formula; symmetry; method; static k value
Sr2ZnAsP; Cmc21; r2SCAN and r2SCAN+rVV10; 16.2
K₃NbS₄; Pnma; r2SCAN and r2SCAN+rVV10; 8.0
EuTmCuS3; Cmcm; PBEsol+U; 15.9
ZnMn2O4; I41/amd; r2SCAN+U and HSE06; 10.7
monoclinic CuF₂; -; PBEsol+U; 6.3
K₃GaO₃; C2/m; DFT-r2SCAN; 8.2
Bi₂MgTiO₆; R3; DFT-r2SCAN; 40.7
CaLa2VO6; P21/c; r2SCAN+U and HSE06; 28.4